Calculated properties

| Compound | Symmetry | Case | Method | Surface energy [J/m2] |
|---|---|---|---|---|
| Y2NiInSn5 | #38 | (0 1 1) surface plane, no spin | r2SCAN | 0.90 |
| Ti2NbPd | #225 | (2 1 0) surface plane | r2SCAN | 2.20 |